PBE+D3 run on BaMgB8 (Pmn21, no. 31), with the lattice vectors of CaMgB8 finished: D(E) averaged from about 0.4 eV below to about 0.4 eV above E_F = 0.062 states/eV per atom
DFT-PBEsol run on Hf2Ti2AlN3 (P-3m1, no. 164) finished: D(E) averaged from about 0.4 eV below to about 0.4 eV above E_F = 0.290 states/eV per atom
vdW-DF-C09 run on TiV3O8 (P2/m, no. 10) finished: D(E) averaged from about 0.4 eV below to about 0.4 eV above E_F = 0.474 states/eV per atom, spin polarization P close to the Fermi level = 82.89 %, largest atomic spin magnetic moment = 1.164 μB
PBE+D3(BJ) run on Cd2SbBr (P3m1, no. 156), P = 4 GPa finished: D(E) averaged from about 0.4 eV below to about 0.4 eV above E_F = 0.216 states/eV per atom
DFT-PBE run on Sn4S3Se3Te2 (Pm) finished: D(E) averaged from about 0.4 eV below to about 0.4 eV above E_F = 0.205 states/eV per atom
DFT-PBEsol run on TaNb3S8 (C2/m, no. 12), P = 5 GPa finished: D(E) averaged from about 0.4 eV below to about 0.4 eV above E_F = 0.573 states/eV per atom
DFT-PBE run on PtRu6CuAl8 (Pmmm, no. 47) finished: D(E) averaged from about 0.4 eV below to about 0.4 eV above E_F = 0.497 states/eV per atom
DFT-PBE run on NbZr2TiO8 (P-4m2, no. 115) (remark: doubtful) finished: D(E) averaged from about 0.4 eV below to about 0.4 eV above E_F = 0.304 states/eV per atom, spin polarization P close to the Fermi level = 35.84 %, largest atomic spin magnetic moment = 0.394 μB